CdClI (No. 8), Cm site ordering, fraction of unlike pairs = 50% by PBEsol+D3 => energy relative to the C2/m order 29.57 meV/atom
Br2CdI4InRb (No. 5), biaxial ε∥ = -1.5%, (001) plane by r2SCAN meta-GGA => volume 42 Å³ per atom
Fe3Ni (No. 10), uniaxial [100] strain of +2%, laterally clamped by GGA-PBEsol => computed band gap 0.0 eV
BIn4P5 (No. 119) by GFN1-xTB (tight binding) => lowest optical phonon at the zone centre (negative if imaginary) 31.11 cm⁻¹
Se2Te4Ti2Zr (No. 156) by r2SCAN+rVV10 => volume 28 Å³ per atom
Mg5Se4Te (No. 87) by GGA-PBEsol => computed smallest direct gap 1.651 eV
Ir2NiSi2 (No. 156) by GAM => density of states within about 0.2 eV of the Fermi level 0.752 states/eV per atom
Mg3HfRh8 (P3m1) by AM05 => density of states within about 0.4 eV of the Fermi level 0.722 states/eV per atom
Cu2MoPt3 (No. 123), biaxial ε∥ = -1%, (001) plane by r2SCAN-L => energy relative to the unstrained cell 2.504 meV/atom, mean in-plane stress, positive in tension -2.706 GPa
Co2FePd2 (No. 107) by r2SCAN+SOC => computed band gap 0.0 eV
Cu7MgO8 (No. 8) by DFT-LDA => density of states within about 0.4 eV of the Fermi level 1.004 states/eV per atom
AlCr5 (No. 12) by PET-OMat-S (machine-learned potential) => shear modulus (Hill average) 96.80 GPa, Young's modulus (Hill average) 240.4 GPa, Poisson's ratio (Hill average) 0.242, longitudinal speed of sound in a polycrystal 6.559 km/s, transverse speed of sound in a polycrystal 3.828 km/s, elastic Debye temperature 551.8 K
HfTiMo2N2 (Pm) by MS-PBEl => energy of formation -0.8 eV per atom
MnCo2Ga3 (P4/mmm) by HSE06 hybrid DFT => density of states within about 0.2 eV of the Fermi level 0.243 states/eV per atom, spin polarisation near the Fermi level -16.22 %, largest spin moment on one atom 4.247 μB
AgO2Y (No. 166) by GGA-PBEsol => elastic constant C33 268.9 GPa, elastic constant C44 10.01 GPa, Poisson's ratio (Hill average) 0.379
Al7NSb6 (No. 119) by r2SCAN meta-GGA => volume 26 Å³ per atom